With GGA-PBEsol, we obtain for a neutral native P interstitial (P_i) in K4Na4AsPCl2 (Pm, monoclinic) (24-atom cell) a max. displacement of host atoms of 0.946 angstrom.